First-principles data

trigonal MoRu2TiN4 in P-3m1, no. 164, in the unit cell of CrRu2MoN4 by r2SCAN meta-GGA → electronic DOS in a window of about ±0.2 eV centered on the Fermi energy 0.739 states/eV per atom
tetragonal Pt6CrV in P4/mmm, no. 123, (001) biaxial strain, ε = +1.5% by WC → electronic DOS in a window of about ±0.2 eV centered on the Fermi energy 1.006 states/eV per atom, spin polarization near EF 51.26 %, largest local spin magnetic moment μ_spin 3.260 μ_B